{"formula": "CH₃CH₂I* → C₂H₅* + I* on Cp-precovered Rh(111) (1.9 Cp/nm²)", "case": "1.57 nm² cell", "xc": "rev-vdW-DF2", "carbon-iodine distance in the activated complex (bond being broken) [angstrom]": 2.84, "absolute value of the transition-state imaginary frequency, frozen slab [cm-1]": 288, "net Bader charge of the adsorbate at the transition state [e]": -0.03, "E_ZPE(TS) − E_ZPE(IS) [eV]": -0.09}
{"formula": "the reaction CH2ICH* → CH2CH* + I* on W(110)", "xc": "rev-vdW-DF2", "remark": "the saddle is mainly another motion than the bond's breaking", "carbon-iodine distance in the activated complex (bond being broken) [angstrom]": 2.26, "absolute value of the transition-state imaginary frequency, frozen slab [cm-1]": 22, "net Bader charge of the adsorbate at the transition state [e]": -0.82, "E_ZPE(TS) − E_ZPE(IS) [eV]": -0.01}